DFT results

When a (10-10)-oriented AlIrTh surface (space group P-62m) (6.2 Å film) is calculated with r2SCAN+D3(BJ), the work function is 2.72 eV.
We ran mBEEF on a film, in (100) orientation, of MoV2Nb8 (about 8 Å thick (on the ordered crystal's own axes), with Ta for the outermost V) and found that its work function is 3.81 eV.
We ran HISS+SOC on the (110) surface of TiIrCuAl (space group F-43m) (6.4 Å film) and found that its work function is 4.37 eV.
When a (100) film of Tc2P3 (about 10 Å thick, with As for the outermost P) is calculated with optB86b-vdW, the work function is 5.03 eV.
When the (100) surface of Lu2Ni2In (space group P4/mbm) (7.2 Å film) is calculated with HISS+SOC, the work function is 3.26 eV.
When a 2D slab of niobium tetrafluoride (space group I4/mmm) (1 layer) is calculated with LDA, the work function is 5.37 eV.
We ran r2SCAN on a (10-10)-oriented Al3PdY3Si2 surface (space group P-62m) (17.8 Å film) and found that its work function is 2.86 eV.
We ran N12 on a (101)-oriented CuZr4As surface (space group P4/mcc) (8.3 Å film) and found that its work function is 3.25 eV.
When a (11-20)-oriented Cu2Ag surface (space group P3_112) (8.4 Å film) is calculated with r2SCAN, the work function is 4.38 eV.
Experiment gives ReO3 (Pm-3m) a work function of 6.75 eV (polycrystalline thin film). We ran HSE06 on a (10-10)-oriented rhenium trioxide surface (space group P6/mmm) (15.4 Å film) and found that its work function is 6.95 eV.
We ran optB86b-vdW on the (110) surface of Y2RuNi (space group Fm-3m) (9.5 Å film) and found that its work function is 3.63 eV.
We ran HISS on a (0001)-oriented Sn8AgAu6 surface (space group R-3) (12.5 Å film) and found that its work function is 4.29 eV.